{"compound": "TiNiP", "space_group": "Pnma", "method": "DFT (r2SCAN)", "elastic shear modulus [GPa]": 106, "modulus of elasticity [GPa]": 271}
{"compound": "Mn5SiO12", "space_group": "C2/m", "method": "r2SCAN+U", "elastic shear modulus [GPa]": 135, "modulus of elasticity [GPa]": 345}